Computed values

formula & space group & case & theory & result \\
\hline
Al3Pt2Rh & - & (110)-oriented slab, about 8 Å thick, with Cu for the outermost Al & vdW-DF3-opt2 & electron work function 5.13 eV \\
InBa2Te4 & P2_1/m & substitutional La on the Ba site (La_Ba) (11-fold site), 1 in 8 & PET-OMat-S (machine-learned potential) & substitutional energy -0.18 eV \\